First-principles data

TlSbI4 (Cmmm) by PET-OMAD-S (machine-learned potential) (remark: without LO-TO splitting) -> highest phonon wavenumber at q = 0 (without LO–TO splitting) 142 cm-1